First-principles data

Cu2LaAsN [Cmcm] was studied in r2SCAN, where its DOS(E_F) equals 0.31 per eV per atom. Within r2SCAN, HfMgY2N [P4/mmm] is found to have a DOS(E_F) of 0.78 per eV per atom. Within r2SCAN, HfZr3Nb8 [R3m] is found to have a DOS(E_F) of 1.79 per eV per atom. ordered BaMg2.5Zn2.5 [Pmmm] was studied in r2SCAN, where its DOS(E_F) equals 0.55 per eV per atom.